DFT results

formula & space group & functional & result \\
\hline
Pu5Pb3 & I4/mcm & r²SCAN & nearest neighbours (Pb–Pb) 3.02 Å; nearest neighbours (Pu–Pu) 3.02 Å; nearest neighbours (Pu–Pb) 3.23 Å \\
BSF & P2_1/m & r2SCAN+rVV10 & nearest neighbours (B–F) 1.34 Å; nearest neighbours (B–S) 1.96 Å \\
Nb5Co4P4 & I4/m & r²SCAN & nearest neighbours (Co–P) 2.22 Å; nearest neighbours (Nb–P) 2.58 Å \\
V2Co9Pd & P4/mmm & r²SCAN & nearest neighbours (V–Co) 2.48 Å; nearest neighbours (Co–Co) 2.49 Å; nearest neighbours (Co–Pd) 2.53 Å \\
PbBiF5 & P1 & r²SCAN & nearest neighbours (Bi–F) 2.19 Å; nearest neighbours (Pb–F) 2.43 Å \\
U3CrSb5 & P6_3/mcm & r²SCAN & nearest neighbours (Cr–Sb) 2.84 Å; nearest neighbours (Sb–Sb) 3.10 Å; nearest neighbours (U–Sb) 3.16 Å \\
perovskite CaNiH3 & - & r²SCAN & nearest neighbours (Ni–H) 1.75 Å; nearest neighbours (Ca–H) 2.47 Å \\
Zr4GaC2S & P-6m2 & r²SCAN & nearest neighbours (Zr–C) 2.31 Å; nearest neighbours (Zr–S) 2.68 Å; nearest neighbours (Zr–Ga) 2.98 Å \\
Zr6FeZn & I4/mmm & r²SCAN & nearest neighbours (Zr–Fe) 2.85 Å; nearest neighbours (Zr–Zn) 2.85 Å; nearest neighbours (Zr–Zr) 3.17 Å \\
CuIrTe4 & C2/m & r2SCAN+rVV10 & nearest neighbours (Cu–Te) 2.56 Å; nearest neighbours (Ir–Te) 2.62 Å \\
PuTa6Cl18 & R-3 & r2SCAN+U & nearest neighbours (Ta–Cl) 2.44 Å; nearest neighbours (Pu–Cl) 2.74 Å \\
SrCaGa4O8 & Imm2 & r²SCAN & nearest neighbours (Ga–O) 1.82 Å; nearest neighbours (Ca–O) 2.37 Å; nearest neighbours (Sr–O) 2.49 Å \\
LaPdZn & P-62m & r²SCAN & nearest neighbours (Pd–Zn) 2.67 Å; nearest neighbours (La–Pd) 3.03 Å \\
SrAu4ZnIn & I-4m2 & r²SCAN & nearest neighbours (Zn–In) 2.76 Å; nearest neighbours (Au–Au) 2.80 Å; nearest neighbours (Sr–Au) 3.08 Å \\
La3Pt8In & R3m & r²SCAN & nearest neighbours (Pt–Pt) 2.73 Å; nearest neighbours (Pt–In) 2.98 Å; nearest neighbours (La–Pt) 3.10 Å \\
ZrCu2P2 & Cmcm & r²SCAN & nearest neighbours (Cu–P) 2.37 Å; nearest neighbours (P–P) 2.53 Å; nearest neighbours (Zr–P) 2.72 Å \\